Within DFT (PBE), C2CrTm2 (space group #62) is found to have a formation energy from the elements of -0.3 eV per atom.

Within PET-OMAD-S+D3(BJ) (machine-learned potential), AlPS2Te2 (space group #5) is found to have a formation energy from the elements of -0.3 eV per atom.

Within DFT-LDA, SrCaHf2O6 (space group P4/mmm) is found to have a formation energy from the elements of -3.7 eV per atom.

Within PET-OMat-S (machine-learned potential), Rb3TaSe4 (space group I-42m) is found to have a formation energy from the elements of -1.1 eV per atom.